Formula & Space group & Functional & Result & experiment \\
\hline
Ba$_{3}$Ca$_{2}$Si$_{2}$N$_{6}$ & #15 & Boltzmann equation in r2SCAN & proportion of κ$_{L}$ due to wave-like phonon tunnelling at room temperature (Boltzmann equation, r2SCAN) 11.00 %; r2SCAN anisotropy ratio (max/min) of the lattice thermal conductivity κ$_{L}$ at room temperature 1.2; lattice thermal conductivity along the least conductive direction at room temperature (r2SCAN) 2.41 W/mK; average frequency-normalised phonon broadening at room temperature at the r2SCAN level 1.7 %; average κ$_{L}$ at room temperature (BTE, r2SCAN) 2.59 W/mK & - \\
Au2GaAlO4 & P-3m1 & Boltzmann equation in r2SCAN & proportion of κ$_{L}$ due to wave-like phonon tunnelling at room temperature (Boltzmann equation, r2SCAN) 1.00 %; ratio of κ$_{L}$ in the most conductive direction to that in the least conductive at room temperature (Boltzmann transport, r²SCAN) 1.05; lattice thermal conductivity along the least conductive direction at room temperature (BTE, r2SCAN) 25.86 W/mK; mean ratio of phonon line width to phonon frequency at room temperature (DFT-BTE, r2SCAN) 1.10 %; lattice thermal conductivity (κ$_{xx}$ + κ$_{yy}$ + κ$_{zz}$)/3 at room temperature in r2SCAN 26.3 W/mK & - \\
Mg$_{6}$Ge$_{2}$Si & #71 & Boltzmann equation in r2SCAN & proportion of κ$_{L}$ due to wave-like phonon tunnelling at room temperature (Boltzmann equation, r2SCAN) 4.55 %; ratio of κ$_{L}$ in the most conductive direction to that in the least conductive at room temperature (Boltzmann transport, r²SCAN) 1.18; lattice thermal conductivity along the least conductive direction at room temperature (BTE, r2SCAN) 6.04 W/mK; mean ratio of phonon line width to phonon frequency at room temperature (DFT-BTE, r2SCAN) 1.21 %; lattice thermal conductivity (κ$_{xx}$ + κ$_{yy}$ + κ$_{zz}$)/3 at room temperature in r2SCAN 6.7 W/mK & - \\
MgCd$_{2}$Se$_{2}$S & #36 & Boltzmann equation in r2SCAN & proportion of κ$_{L}$ due to wave-like phonon tunnelling at room temperature (Boltzmann equation, r2SCAN) 1.91 %; ratio of κ$_{L}$ in the most conductive direction to that in the least conductive at room temperature (Boltzmann transport, r²SCAN) 1.15; lattice thermal conductivity along the least conductive direction at room temperature (BTE, r2SCAN) 4.23 W/mK; mean ratio of phonon line width to phonon frequency at room temperature (DFT-BTE, r2SCAN) 1.53 %; average κ$_{L}$ at room temperature (BTE, r2SCAN) 4.59 W/mK & - \\
Sb$_{2}$TeBr & #166 & Boltzmann equation in r2SCAN+rVV10 & proportion of κ$_{L}$ due to wave-like phonon tunnelling at room temperature (Boltzmann equation, r2SCAN) 4.65 %; ratio of κ$_{L}$ in the most conductive direction to that in the least conductive at room temperature (Boltzmann transport, r²SCAN) 6.95; lattice thermal conductivity along the least conductive direction at room temperature (BTE, r2SCAN) 0.41 W/mK; mean ratio of phonon line width to phonon frequency at room temperature (DFT-BTE, r2SCAN) 2.69 %; direction-averaged lattice thermal conductivity κ$_{L}$ at room temperature from dispersion-corrected r2SCAN 2 W/mK & - \\
Ge & #96 & Boltzmann equation in r2SCAN & proportion of κ$_{L}$ due to wave-like phonon tunnelling at room temperature (Boltzmann equation, r2SCAN) 0.48 %; ratio of κ$_{L}$ in the most conductive direction to that in the least conductive at room temperature (Boltzmann transport, r²SCAN) 1.39; lattice thermal conductivity along the least conductive direction at room temperature (BTE, r2SCAN) 13.89 W/mK; mean ratio of phonon line width to phonon frequency at room temperature (DFT-BTE, r2SCAN) 0.59 %; lattice thermal conductivity (κ$_{xx}$ + κ$_{yy}$ + κ$_{zz}$)/3 at room temperature in r2SCAN 17.5 W/mK & Ge (cubic, Fd-3m): thermal conductivity 0.58 W/(cm K) (300 K) \\
LaPaS$_{4}$ & #166 & Boltzmann equation in r2SCAN & proportion of κ$_{L}$ due to wave-like phonon tunnelling at room temperature (Boltzmann equation, r2SCAN) 3.05 %; ratio of κ$_{L}$ in the most conductive direction to that in the least conductive at room temperature (Boltzmann transport, r²SCAN) 1.19; lattice thermal conductivity along the least conductive direction at room temperature (BTE, r2SCAN) 5.22 W/mK; mean ratio of phonon line width to phonon frequency at room temperature (DFT-BTE, r2SCAN) 2.38 %; average κ$_{L}$ at room temperature (BTE, r2SCAN) 5.87 W/mK & - \\
ordered ZnSiSb$_{0.5}$P$_{1.5}$ & #5 & Boltzmann equation in r2SCAN & proportion of κ$_{L}$ due to wave-like phonon tunnelling at room temperature (Boltzmann equation, r2SCAN) 0.45 %; ratio of κ$_{L}$ in the most conductive direction to that in the least conductive at room temperature (Boltzmann transport, r²SCAN) 1.24; lattice thermal conductivity along the least conductive direction at room temperature (BTE, r2SCAN) 16.58 W/mK; mean ratio of phonon line width to phonon frequency at room temperature (DFT-BTE, r2SCAN) 0.88 %; average κ$_{L}$ at room temperature (BTE, r2SCAN) 18.83 W/mK & - \\